When trigonal Ag2 Ba3 Sb4 Zn2 in P-3m1 is calculated with r2SCAN+rVV10, the D(EF) is 0.049 per eV per atom.

When SrNiAuGa2 in P4/nmm is calculated with r2SCAN, the absorption cross section per unit volume of a small sphere in water from 400 to 700 nm is 24 μm²/μm³ and the absorption cross section per unit volume of a small sphere in water from 700 to 1350 nm is 4.6 μm²/μm³.